Calculated properties

compound & space group & case & theory & result & measured \\
\hline
PdRhSe2Br2 & C2/m & - & r2SCAN+rVV10 & total magnetic moment per atom 0.00 Bohr magnetons per atom & - \\
Rh₂PS₃ & No. 4 & - & PBE & volume per atom 15.6 Å³ per atom & - \\
Na2LiDyCl6 & R3 & - & r2SCAN+rVV10 & energy above the lowest-energy combination of other phases 14 meV per atom & - \\
Bi₃O₃(OH)Cl₂ & No. 1 & - & G0W0 from r2SCAN (with r2SCAN's spin-orbit coupling added) & calculated Eg^dir (G0W0+SOC) 4.02 eV; smallest vertical gap minus band gap by single-shot GW including spin-orbit effects 0.13 eV & - \\
NaCrF₃ & No. 62 & - & r2SCAN & largest site-resolved magnetic moment 3.07 Bohr magnetons; saturation magnetization 0.00 T; energy by which FM order is favored over the best competing order -4 meV per magnetic atom & - \\
NaClO₄·H₂O & No. 15 & - & an optimally tuned hybrid (PBE-based) & calculated lowest direct band gap minus fundamental band gap from the optimally tuned hybrid 0.00 eV; tuned short-range exact-exchange mixing parameter 46.9 %; spread of the WF selected for tuning 2.58 Å² & - \\
Zn₃(SO₄)₂(TeO₃) & No. 1 & - & HSE06 & calculated smallest direct gap 5.19 eV & - \\
RbMnBr₃ (rubidium manganese bromide) & No. 194 & element: Mn & r2SCAN+U+V & mean Hubbard parameter U from r2SCAN linear-response calculations 3.63 eV; mean extended Hubbard parameter V for metal–ligand pairs (r2SCAN, linear response) -0.26 eV & - \\
CsSH (cesium hydrosulfide) & No. 26 & - & the RPA on formation and cohesion (on PBEsol's orbitals) & E_f (RPA) -0.95 eV per atom; RPA cohesive energy 2.84 eV per atom & CsSH (Pm-3m): formation enthalpy = -263 kJ/mol (298 K) \\
Tl₂MgO₄ & No. 91 & gap: HSE06, wavelength: 808, thickness: 500 & r2SCAN with independent particles and HSE06's gap, at long wavelengths & n(0) (IPA) 2.35; Δn(ω→0) in the IPA 0.014 & - \\
Rb₂LiScSb₂ & No. 49 & - & r2SCAN & formation energy from the elements -0.85 eV per atom & - \\
LaYIr₃Pt & No. 166 & - & r2SCAN & modulus of rigidity 77 GPa; Young's modulus E 203 GPa & - \\
LaZnSi & No. 109 & - & r2SCAN & total magnetic moment per atom 0.10 Bohr magnetons per atom & - \\
SrCdO₂ & No. 65 & compare: structure & BEEF-vdW & DFT formation energy E_form (BEEF-vdW) -1.944 eV per atom; σ(ΔEf) over the BEEF-vdW ensemble 0.288 eV per atom; σ(ΔE) relative to the lower-energy polymorph reported in its trial 15 meV per atom; ensemble probability of a negative energy relative to the trial's reported lower-energy structure 20 % & - \\
LiMn₂Cl₆ & No. 15 & - & r2SCAN+U & total magnetic moment per atom 1.00 Bohr magnetons per atom & - \\
RbGeBr3 & I4/mcm & - & r2SCAN+rVV10 & calculated density 4.11 g/cm3; energy above the lowest-energy combination of other phases 22 meV per atom; energy of cohesion 3.04 eV per atom & - \\